Computed values

HSE12 gives PdTl2Br4Cl2 (I4/mmm, #139) (remark: doubtful: it includes the strain energy of another functional's geometry) an enthalpy of mixing ΔH_mix from the Fm-3m end members PdTl2Cl6 and PdTl2Br6 of 1.205 meV/atom.

DFT (PBEsol) gives PdTl2BrCl5 (I4mm) (remark: doubtful: the cell and its end members may not have kept one structure) an enthalpy of mixing ΔH_mix from the Fm-3m end members PdTl2Cl6 and PdTl2Br6 of 1.447 meV/atom.